Computed values

DD-PBE0 on HSE06 geometries gives a C–C defect pair (C$_{\mathrm{Si}}$–C$_{\mathrm{i}}$) in diamond cubic Si (charge -1, spin 1/2, about C2v symmetry, nucleus: Si with 4 Si at 2.34 to 2.36 Å, 5.49 Å from the atom with the most spin, mean of 4 alike) (remark: the isotropic part lacks core polarization) a Fermi-contact hyperfine coupling a for silicon-29 of -10.7 MHz and an axial spin-dipolar term b of the ²⁹Si A-tensor (A∥ = a$_{iso}$ + 2b) of -0.92 MHz.